Simulation summary

crystal & symmetry & system & theory & remark & result \\
\hline
monoclinic zirconium dioxide & P21/c, #14 & complex of a Hf dopant on a Zr site and an Al dopant on a Zr site (Hf_{Zr}–Al_{Zr}) & PBE0 & the host may rearrange around Al_Zr–Hf_Zr(+1); the host may rearrange around Al_Zr(+1) & binding energy (positive if bound) for (Al_{Zr}-Hf_{Zr})^{1+} from Al_{Zr}^{1+} + Hf_{Zr}^{0} 0.01 eV \\
LaNiB3O7 & Cmme, #67 & (001) facet, outermost layer a half-occupied layer of B, subsurface 2 B and 5 O & r²SCAN+U & - & depth of empty surface states below the conduction band minimum 1.30 eV; average surface stress (fxx + fyy)/2 (positive in tension) 3.6 N/m \\
SrCu2O4 & I41/a, #88 & Cl dopant on an O site (Cl_{O}) & r²SCAN with HSE06 band edges & - & ZPL (h⁺ capture at q = 0) 1.65 eV; lattice relaxation energy for hole capture by the 0 charge state 0.15 eV; avg. phonon energy (h⁺ capture at q = 0) 51 meV; lower bound on the HR factor for hole capture at charge 0 2.9; classical barrier for nonradiative hole capture in charge state 0 3.85 eV; free-to-bound emission peak (radiative hole capture, initial q = 0) 1.51 eV \\
K2Nd(NO3)5·2H2O & Fdd2 & (110) surface, ending in O (out of O3H) over O, NO (out of NO2), half a plane of N, O (out of NO2), OH, O2H, K, NO2, O2H (out of O3H) and O2H & DFT-r2SCAN & 4f levels left out & energy of filled surface states above the top of the valence band 0.41 eV; average surface stress (fxx + fyy)/2 (positive in tension) 0.3 N/m \\
B3 magnesium sulphide & - & O dopant on a S site (O_{S}) & r²SCAN with HSE06 band edges & - & zero-phonon transition energy for electron capture by the q = +1 defect 4.11 eV; lattice relaxation energy for electron capture by the +1 charge state 0.68 eV; average phonon energy for electron capture in charge state +1 36 meV; lower bound on the Huang–Rhys factor S for electron capture in charge state +1 18.9; classical activation energy for non-radiative electron capture by a centre of charge +1 4.37 eV; PL peak position for radiative electron capture by the +1 charge state 3.44 eV \\
neodymium oxyhydride & P4/nmm, #129 & (111) facet, outermost layer Nd, subsurface Nd2H4O4, from the bulk band edges & DFT-r2SCAN & 4f levels left out & ionization energy 4.08 eV \\
SbAsO4 & P21/m & Sn on Sb's site & r²SCAN+rVV10 with HSE06 band edges & - & (1+/0) level relative to the valence band maximum 1.39 eV; (1+/0) level's depth below the conduction band minimum 3.32 eV; (0/1−) level relative to the valence band maximum 1.89 eV; (0/1−) level's depth below the conduction band minimum 2.82 eV \\
Na3VO3S & R3c & neutral S vacancy, S-rich & DFT-r2SCAN & - & E_form 3.73 eV \\
TiS1.486Se0.514 & P-3m1 & random alloy & DFT-HSE06 & - & theoretical minimum direct energy gap 1.00 eV \\
Y2HfIr3 & P4/mmm, #123 & (100) facet, outermost layer a half-occupied layer of Ir, subsurface Y2Hf & DFT-r2SCAN & - & average surface stress (fxx + fyy)/2 (positive in tension) 0.9 N/m \\
strontium zinc oxide & Pnma, #62 & (001) facet, outermost layer O, subsurface SrZn & DFT-r2SCAN & - & γ_surf 1.17 J/m^2 \\
orthorhombic Y2TiO5 & Pnma & Al on Ti's site & r²SCAN with HSE06 band edges & - & number of singly occupied orbitals in the +1 charge state 0.00; number of singly occupied orbitals in the 0 charge state 1; number of singly occupied orbitals in the -1 charge state 0.00 \\